DFT results

[r2SCAN+rVV10] cubic gallium arsenide (110) on a tetragonal zinc tin arsenide (110) substrate: ideal work of adhesion = 1.61 J m-2, closest atomic contact across the interface = 2.44 Å, interface dipole Δ = 0.02 eV
[r2SCAN+rVV10] lanthanum oxide (0001)–rhodium(001) interface: equilibrium interface separation deq = 1.69 Å